* OH-terminated amorphous HfO$_{2}$ (6.7 OH nm⁻²), reaction EtI → I* + C2H5* (EtI = iodoethane), in-plane cell area 1.19 nm²: rev-vdW-DF2//r2SCAN+rVV10 (remark: not checked against measurements; one patch of a glass that a learned potential made) reaction energy from the separated reactants to the adsorbed products -1.14 eV
* amorphous Ga2O3, O atom (bonded to 3 Ga; 3.38 Å from the defect) at interstitial H (charge +1; as a hydroxyl; nearest metals Ga at 2.3 Å, Ga at 2.4 Å, Ga at 2.5 Å, Ga at 2.7 Å and Ga at 3.1 Å): HSE06 on r2SCAN geometries (remark: such values missed their lab check; a learned potential made the glass) ¹⁷O QCC (C_Q) 4.09 MHz
* Ti adatom on Al-terminated L10 TiAl(001), most stable termination, unreconstructed: PBEsol + transition-state theory with r2SCAN vibrations (remark: the same calculation in r2SCAN missed its lab check on pure metals' adatoms; its lowest form is Ti on Al's site plus Al adatom; uses lower magnetic states in which it wasn't relaxed) lg D$_{defect}$ (D in cm²/s, 300 °C) -17.3, decimal logarithm of the thickness-weighted surface mass diffusivity δD in cm³/s at 100 °C in the stoichiometric crystal -41.9, decimal logarithm of the thickness-weighted surface mass diffusivity δD in cm³/s at 300 °C in the stoichiometric crystal -30.7, decimal logarithm of the thickness-weighted surface mass diffusivity δD in cm³/s at 400 °C in the stoichiometric crystal -27.5
* Al_i in amorphous Si$_{4}$O$_{5}$N$_{2}$, q = +1 e, averaged over the simulation cells: HSE06 on r2SCAN geometries (remark: not checked against measurements; a learned potential made the glass; a lower path may be missing) E$_{m}$ (10 Å, from lowest-energy site) 3.48 eV
* low-cristobalite SiO$_{2}$(101) (single-silanol coverage: 4.9 nm⁻²), gain peak (mostly the O-H stretch of weakly hydrogen-bonded OH bonded to Si; the higher in wavenumber of 2 such) in the infrared difference spectrum (after less before, reacting groups only, field normal to the surface, 20 cm-1 line width) of the step Hf-O-H* + HfCl4 → Hf-O-HfCl3* + HCl (earlier: HfCl4 binds at O-H and loses Cl as HCl, then H2O replaces the grafted group's Cl with OH, releasing HCl (three times)), 1.6 nm² per periodic cell: r2SCAN+rVV10 (remark: such values missed their lab check in r2SCAN+rVV10; the product may have lower forms) harm. freq. 3699 cm⁻¹
* cleavage of the Si–O bond of the borosilicate glass model cluster Si(OH)$_{3}$-OB(OH)$_{3}$⁻ by aqueous HF, 1 M etchant, 3 more waters treated explicitly, associative channel: ωB97M-V/C-PCM//B3LYP-D4 (remark: this method missed its lab check; the change with temperature is unreliable) log10(k$_{Eyring}$/s⁻¹) per bond at 80 °C with 1 mol/L etchant 1.8
* adsorbed Mo(C$_{2}$H$_{5}$)F on Mo(110): RPBE//rev-vdW-DF2 (remark: the same calculation in rev-vdW-DF2 missed its lab check) formation energy relative to Mo(s), CH$_{4}$(g), HF(g) and H$_{2}$(g) 1.01 eV
* ZnInGaO4 (R3m), La on In's site: r2SCAN meta-GGA lanthanum Bader net charge at a total defect charge of 0 2.14 e
* gas-phase dissociative ionization e⁻ + GaCl2(OSiMe3) → GaCl(OSiMe3)⁺ (rearranged) + Cl + 2 e⁻: B2GP-PLYP-D3(BJ)//ωB97X-D3(BJ) (remark: not checked against measurements) 0 K thermochemical limit for the reaction 10.21 eV
* F at the coincidence interface of Mo(110) with Ru(0001), one solute atom per 1.05 nm², matched at 15:16 surface cells, rotated by 24.7°, Ru strained by 3% and 0.9%: r2SCAN meta-GGA (remark: this method missed its lab check; an idealized interface, with no sites tried inside the Ru) Rice-Wang change in cleavage work per impurity atom (negative when embrittling), impurity left on the Ru side of the cleaved interface -2.86 eV, change in work of separation per area for cleavage that leaves the solute on ruthenium -0.44 J/m^2
* β-Si$_{3}$N$_{4}$ (P6$_{3}$/m), (O$_{N}$–C$_{Si}$) defect complex, charge 0, spin 1/2, on the N site with 3 Si at a mean 1.73 Å, about Cs symmetry, nucleus: O with 2 Si at 1.64 Å, part of the defect, 2.79 Å from the atom with the most spin: DD-PBE0 on HSE06 geometries a$_{iso}$(¹⁷O) 0.27 MHz, anisotropic part b of the ¹⁷O hyperfine interaction (A∥ = a$_{iso}$ + 2b) -0.36 MHz, C$_{Q}$(¹⁷O) -5.66 MHz, ∫(ρ↑ − ρ↓) dV over the atom's Voronoi cell 0.001 electrons
* Ga dangling bond back-bonded to three N atoms near the Si$_{3}$N$_{4}$/GaN(1-100) interface, 0.7 Å into the GaN from interface 1, total charge 0, reaction: Ga• + H2 → Ga-H + H: LC-ωPBE (remark: one path at one site in one model; the end was held apart, and is no minimum; not checked against measurements) ΔE$_{FS}$ vs. DB⁰ + H$_{2}$(g) 1.54 eV
* GaAl$_{7}$N$_{8}$ (Cm), point defect As$_{Al}$, ordered-alloy cell, site 2a, N coordination number 4, mean interatomic distance to these N atoms 1.90 Å: G0W0 from r2SCAN + r2SCAN relaxation energies (remark: a charge may not be stable; the host's gap may be too narrow; not converged with the cell's size; not checked against measurements) E(0/-) - E$_{VBM}$ 4.93 eV, E(-/2-) - E$_{VBM}$ 4.83 eV
* dissociation of adsorbed CH$_{3}$CH$_{2}$I into adsorbed CH$_{2}$CH$_{2}$I and H on W(110): rev-vdW-DF2 (remark: this method missed its lab check; further bonds break past the saddle) E$_{TS}$ − E$_{IS}$, with the adsorbed reactant as initial state 0.09 eV, E$_{TS}$ relative to the gas-phase reactant -1.26 eV
* single In atom on freestanding 1T-HfSe$_{2}$ monolayer with one Se vacancy in the top Se layer, adsorption minimum, atom coming from beneath the sheet: r2SCAN+rVV10 net atomic charge of In from Bader analysis 0.68 e, Hirshfeld atomic spin moment, In 0.00 Bohr magnetons, total spin magnetic moment 1 Bohr magnetons, shortest In-Se distance 2.97 angstrom
* Cu (Fm-3m), free-standing 0.72 nm thick (100) film, 4 atomic layers, with 7.8 O atoms/nm² adsorbed in an ordered layer on the top face: r2SCAN meta-GGA Fermi-level DOS normalized per conductor atom 0.349 states/(eV atom)
* HfO$_{2}$ in the polar orthorhombic Pca2_1 structure with La replacing 6.25% and Al replacing 6.25% of the cations, charge-balanced by vacancies on 3.12% of the O sites, zero stress, single Hf$_{28}$La$_{2}$Al$_{2}$O$_{62}$ SQS cell, homogeneous polarization switching with polar and spacer layers interchanged: DFT (PBEsol) (remark: not checked against measurements; the polar phase is strongly distorted; includes an atom's hop to another site) reaction energy of polarization switching, E$_{final}$ − E$_{initial}$, without dopant rearrangement 9.7 meV per formula unit, c-axis spontaneous polarization, half the polarization change on switching 42.7 μC cm⁻²
* amorphous 2:1:1 indium-gallium-zinc oxide, O atom (bonded to 1 In, 1 Ga and 2 Zn; 3.81 Å from the defect) at an O vacancy holding two H (charge +2; as one H on metal and a hydroxyl; the missing O was bonded to 1 In, 1 Ga and 1 Zn; nearest metals Ga at 1.8 Å, Zn at 2.1 Å, In at 2.1 Å, Ga at 3.0 Å and Zn at 3.6 Å): r2SCAN meta-GGA (remark: such values missed their lab check; a learned potential made the glass; includes a lasting rearrangement of the glass) ¹⁷O QCC (C_Q) 3.06 MHz, EFG asymmetry parameter η 0.88
* Rh (Fm-3m), exchange of a solute Ga atom with a neighboring Rh vacancy, jump vector (0, 0.5, 0.5) in fractional coordinates, jump length 2.69 Å: RPBE (remark: not checked against measurements) activation barrier for the jump 0.50 eV
* Σ35 (513)[11-2] symmetric tilt grain boundary in fluorite CoSi2: r2SCAN meta-GGA (remark: not checked against measurements; may include another fault beside the boundary; a lower structure may exist) work of separation into two free surfaces 3.05 J/m^2
* amorphous indium gallium oxide with an atomic In:Ga ratio of 3:1, O atom (bonded to 3 In; 3.53 Å from the defect) at an O vacancy holding one H (charge -1; as H on metal; the missing O was bonded to 1 In and 2 Ga; nearest metals Ga at 1.7 Å, Ga at 1.9 Å, In at 2.0 Å, In at 3.2 Å and Ga at 3.2 Å): r2SCAN meta-GGA (remark: not checked against measurements; a learned potential made the glass; it may ionize in a larger cell; metals trap two of the electrons, and in HSE06 such forms are almost never as stable as charge +1; without the cell's charged background, about 0.2 eV higher per unit of positive charge; with the core hole its sign may differ) ΔE$_{B}$(O 1s, initial state) with respect to the pristine-film O average -0.71 eV, change in the atom's initial-state O 1s binding energy on introducing the defect -0.23 eV
* Ti (P6$_{3}$/mmc), vacancy-mediated migration of silicon, on the Ti sublattice, in a pair with one Ti vacancy: r2SCAN meta-GGA (remark: this method missed its lab check on differences between solutes) diffusion activation energy at the equilibrium vacancy concentration 3.41 eV, activation energy of diffusion at a fixed vacancy concentration 1.07 eV
* O vacancy near the amorphous SiO$_{2}$/amorphous InGaZnO$_{4}$ interface, 3.3 Å into the a-InGaZnO$_{4}$ from interface 1: TASK (remark: one site in one model; one charge is only metastable; the glass itself may hold the carrier; includes a wider rearrangement of the stack; a lower structure may be missing; the same calculation in HSE06 missed its lab check) E(+2/+1) − E$_{V}$, with E$_{V}$ of amorphous InGaZnO$_{4}$ 2.51 eV
* Ruddlesden-Popper Sr4Ti3O10 with 2 Al for Ti and 1 O vacancy in 2 formula units, lowest arrangement found, stress-free, space group Amm2, the ideal Ruddlesden-Popper cell's axes a ≤ b, single domain at 0 K and fixed strain: DFT-LDA (remark: the same calculation in r2SCAN+rVV10 missed its lab check; its symmetry isn't settled) dielectric constant along b between fields of ±1 MV/cm 44.7, induced polarization ΔP along b at E = 1 MV/cm 3.87 μC cm⁻², stored energy density U under an electric field of 1 MV/cm along b 1.92 J/cm³